Calculated properties

With r2SCAN, we obtain for Pb6 S1 Se2 Te3 (C2/m) a theoretical band gap of 0.9 eV.